Calculated properties

- gaseous B(OEt)3, name: triethoxyborane (TEB): binary-encounter-Bethe (BEB) theory on G0W0 levels//ωB97X-D3(BJ) (remark: not checked against measurements) electron energy at the peak of the ionisation cross section 80 eV
- a free-standing (010) film of 6 cation layers cut from non-polar orthorhombic (Pbcn) ZrO2, indexed on a 5.0 × 5.6 × 5.2 Å cell, with 1 H2O taken up on each face per 26 Å² cell: PBEsol on r2SCAN+rVV10 geometries (remark: the same calculation in r2SCAN+rVV10 missed its lab check; the Pbcn crystal isn't quite a minimum; it may have no barrier to the lower form; only metastable) surface energy γ (mean of both faces, relative to the crystal and free H2O at 0 K) 0.53 J/m²
- HfN (hafnium nitride) [#225], substitutional scandium on the hafnium site (Sc_Hf): r2SCAN (remark: not checked against measurements) heat of solution of scandium (references: bulk Sc and bulk Hf) -1.08 eV
- heavily doped InAs (F-43m) with 3.12% substitution of In by Pb ([Pb] = 5.6×10²⁰ cm⁻³), non-SOC calculation, ordered array of charge-neutral dopants, undoped r2SCAN+rVV10 cell parameters: r2SCAN (remark: not checked against measurements; the doped cell's gap is inverted; its carriers are neither clearly free nor bound) Pb contribution to the conduction band minimum 5.1 %, CBM exchange splitting ΔE_ex (minority − majority) 0.011 eV
- adsorbed Ti monomer on compressively strained Mo(110) (1.5%, biaxial): transition-state theory on RPBE with r2SCAN+rVV10's prefactor (remark: not checked against measurements) single-path hopping rate in the most favorable direction at 25 °C 1e+07 s⁻¹, single-path hopping rate in the most favorable direction at 100 °C 1.3e+08 s⁻¹, single-path hopping rate in the most favorable direction at 250 °C 2.4e+09 s⁻¹, single-path hopping rate in the most favorable direction at 400 °C 1.2e+10 s⁻¹
- Al/H co-substituted tetragonal ZrO2 of space group P42/nmc, with Al on 6.25% of cation sites and H on 3.12% of anion sites, 0 GPa, Zr30Al2O62H2 quasirandom supercell, single configuration: r2SCAN+rVV10 effective coordination number around Al 4.0, average bond distance of Al to its bonded neighbors 1.818 Å, effective coordination number around Zr 6.5, average bond distance of Zr to its bonded neighbors 2.140 Å, effective coordination number around O 3.1, average bond distance of O to its bonded neighbors 2.113 Å
- (110)-oriented rutile TiO2 with a bare surface, ligand transfer O* + SiF4 → O-SiF3* + F*, which hands F to a top Ti atom (originally bonded to 5 O), lateral cell area of 1.15 nm²: transition-state theory on r2SCAN+rVV10 (remark: not checked against measurements; sensitive to the slab's thickness) lg(r/s⁻¹) per free surface site at 150 °C, starting from the gas at a pressure of 1 Torr 4.5, lg(r/s⁻¹) per free surface site at 250 °C, starting from the gas at a pressure of 1 Torr 3.9, lg(r/s⁻¹) per free surface site at 350 °C, starting from the gas at a pressure of 1 Torr 3.5, log10 of the rate constant (s⁻¹) from the adsorbed state at 150 °C 7.6, log10 of the rate constant (s⁻¹) from the adsorbed state at 250 °C 8.4, log10 of the rate constant (s⁻¹) from the adsorbed state at 350 °C 9.0
- α-cristobalite SiO2(101) with 4.9 single silanols per nm², band of the Hf-H stretch of HfH bonded to four O (one mode per cell) at the reacting site after the step O-Hf(OMe)3* → O-HfH(OMe)2* + H2C=O (earlier: Hf(OMe)4 monomer binds at O-H and loses OMe as MeOH), 1.6 nm² cell: rev-vdW-DF2 (remark: such values missed their lab check in r2SCAN+rVV10; the product may have lower forms) wave number (harmonic) 1682 cm^-1
- substrate-free Hf0.5Zr0.5O2 film with a thickness of 3 cation layers, cut parallel to the (001) plane of the polar Pca21 crystal, c-axis polarization, plane-by-plane Hf/Zr alternation, 1×2 surface supercell, 1 extra O²⁻ on the positive surface and as many missing from the negative surface per 53 Å²: LDA on r2SCAN+rVV10 geometries (remark: not checked against measurements) ΔE_bulk of the parent phase relative to the m-phase (P21/c) 43.9 meV per cation
- lone lead adatom on suspended monolayer 1H-MoS2 with one oxygen dopant replacing an S atom of the upper face, transition state for permeation through the layer: r2SCAN+rVV10 height relative to the layer mid-plane (negative below) -0.06 Å, Bader charge of Pb 0.85 e, Pb magnetic moment (Hirshfeld) 0.00 Bohr magnetons, total magnetic moment 0.0 Bohr magnetons, shortest Pb–O distance d_min 2.09 Å, shortest Pb–S distance d_min 2.44 Å
- AlN (aluminum nitride), sulfur–beryllium complex (S_N–Be_Al), charge +1, spin 1/2, about Cs symmetry, nucleus: N with 3 Al at 1.90 Å, with the most spin: HSE06 N_p↑ − N_p↓ in the atom's PAW sphere 0.482 electrons
- β-Si3N4(0001) surface with 6.0 NH2/nm² and 6.0 NH/nm², reaction B-N-H* + BCl3 → B-N-BCl2* + HCl (next cycle's ligand exchange; following N-H* + BCl3 → N-BCl2* + HCl and then N-BCl2* + NH3 → N-BCl(NH2)* + HCl and then N-BCl(NH2)* + NH3 → N-B(NH2)2* + HCl; the grafted B is bonded to one NH of the surface), periodic cell with a 1.50 nm² cross section: HSE06-D3(BJ)//r2SCAN+rVV10 calculated pre-reaction bandgap of the thin slab with surface states included 4.17 eV, E_HOMO − E_vac of the slab before the reaction step -4.91 eV, E_LUMO of the slab vs. vacuum (before the step) -0.74 eV, calculated thin-slab band gap including surface states after the reaction and removal of any gaseous product 4.42 eV, post-reaction HOMO level of the slab relative to E_vac (any gaseous by-product removed) -5.52 eV, lowest unoccupied energy level of the product slab with respect to vacuum, without any gaseous by-product -1.10 eV
- am-Ga2O3, O atom (bonded to 3 Ga; 3.00 Å from the defect) at interstitial H (charge +1; as a hydroxyl; nearest metals Ga at 2.3 Å, Ga at 2.4 Å, Ga at 2.7 Å, Ga at 2.7 Å and Ga at 3.0 Å): r2SCAN (remark: such values missed their lab check; a learned potential made the glass) ¹⁷O C_Q 4.44 MHz, η (EFG) 0.75
- substitutional N on the O site in amorphous Ga-Zn-O (Ga:Zn = 2:1), site average: DD-PBE0 (remark: a learned potential made the glass; not checked against measurements, and a related check on crystals missed) energy of reaction of ½N2 with the oxygen vacancy of charge 0 to give a filled site of charge -1 (Fermi level at the bottom of the conduction band, negative if energetically favourable) -1.30 eV, energy of reaction of ½N2 with the oxygen vacancy of charge +2 to give a filled site of charge -1 (Fermi level at the bottom of the conduction band, negative if energetically favourable) -3.35 eV
- gallium zinc oxide (amorphous, 1 Ga per 1 Zn), O atom (bonded to 3 Zn at 1.88 to 1.94 Å), quenched structure 8, no defects: r2SCAN with semicore states (remark: such values missed their lab check; a learned potential made the glass) ¹⁷O C_Q 5.70 MHz
- CCHCHCHC* → CHCHCHC* + C* on Al/Cu-terminated θ-CuAl2(101): r2SCAN+rVV10//rev-vdW-DF2 (remark: not checked against measurements; the surface itself rearranges) reaction energy for separately adsorbed reactants and products 0.72 eV